a stepped Rh(100) surface with a single Ta adatom at a close-packed step was studied in PBEsol, where its distance to the nearest Rh atom (at the step's foot) equals 2.44 Å, its Bader charge (at the step's foot) equals 1.18 e and its magnitude of its Hirshfeld spin moment (at the step's foot) equals 0.00 μB.